- hexagonal Ba$_3$ZrRu$_2$O$_9$ in P6$_3$/mmc, #194, bismuth atom occupying a ruthenium lattice site, 1-in-4 replacement: HSE (remark: doubtful: the cell isn't fully relaxed) density of states N(E) averaged over approximately E$_F$ ± 0.4 eV 0.111 states/eV per atom
- orthorhombic MnRh$_6$Ga in Pmmm, #47, indium atom occupying a gallium lattice site, 1-in-4 replacement: r²SCAN density of states N(E) averaged over approximately E$_F$ ± 0.4 eV 0.942 states/eV per atom, total magnetic moment per cell 0.001 μ_B, largest atomic spin magnetic moment 3.547 μ_B
- orthorhombic LaLu$_3$Cr$_4$C$_2$Si$_4$ in Amm2, #38: r2SCAN+rVV10 density of states N(E) averaged over approximately E$_F$ ± 0.4 eV 0.689 states/eV per atom, mixing enthalpy with respect to I4/mmm La$_2$Cr$_2$CSi$_2$ and I4/mmm Lu$_2$Cr$_2$CSi$_2$ 34.85 meV/atom
- Mo3VS4Te4 in Imm2, neutral Mo vacancy (4-fold site), 24-atom cell: mTASK density of states N(E) averaged over approximately E$_F$ ± 0.4 eV 0.231 states/eV per atom
- cubic Laves phase ThOs$_2$, copper atom occupying an osmium lattice site, 1-in-16 replacement: GGA-PBEsol density of states N(E) averaged over approximately E$_F$ ± 0.4 eV 0.967 states/eV per atom
- Cu2HgGeSe3Te in Cm, Si substituting for Ge, 1 in 4: HSE12s density of states N(E) averaged over approximately E$_F$ ± 0.4 eV 0.013 states/eV per atom
- rhombohedral ZrTi$_2$VN$_4$ in R-3m, #166, sulfur atom occupying a nitrogen lattice site (next to 3 Ti and 3 Zr), 1-in-16 replacement: HSE density of states N(E) averaged over approximately E$_F$ ± 0.4 eV 0.196 states/eV per atom, spin polarisation in the vicinity of the Fermi level -28.11 %, total magnetic moment per cell 5.022 μ_B, largest atomic spin magnetic moment 1.934 μ_B
- cubic Hf$_3$Zn$_3$N in Fd-3m, #227, tantalum atom occupying a hafnium lattice site, 1-in-12 replacement: HSE density of states N(E) averaged over approximately E$_F$ ± 0.4 eV 0.444 states/eV per atom
- trigonal Au$_3$Cu$_4$InSn$_8$ in P3m1, #156, neutral copper vacancy defect (site 2 of 4), 48 atoms/cell: AM05 density of states N(E) averaged over approximately E$_F$ ± 0.4 eV 0.418 states/eV per atom
- hexagonal BaPd$_6$Sb$_4$ in P-6m2, #187, cadmium atom occupying an antimony lattice site (9-fold site), 1-in-12 replacement: LDA density of states N(E) averaged over approximately E$_F$ ± 0.4 eV 0.499 states/eV per atom
- trigonal TiSi$_2$ in P3$_2$12, #153: MS0 density of states N(E) averaged over approximately E$_F$ ± 0.4 eV 0.382 states/eV per atom
- trigonal Mo$_3$VS$_6$Se$_2$ in P3m1, #156, neutral oxygen interstitial, 36 atoms/cell: rVV10 (remark: doubtful: the cells may differ in a second way, such as a distortion that only some of them made, so their differences needn't come from the stated change) density of states N(E) averaged over approximately E$_F$ ± 0.4 eV 0.200 states/eV per atom, spin polarisation in the vicinity of the Fermi level -25.09 %, total magnetic moment per cell 2.491 μ_B, largest atomic spin magnetic moment 0.668 μ_B